Task: estimate the r²SCAN+rVV10 result for Ca2CuO3 in Immm.
Answer: enthalpy of formation -2.47 eV/atom

Task: estimate the r²SCAN+rVV10 result for Ac3SnC in Pm-3m.
Answer: enthalpy of formation -0.41 eV/atom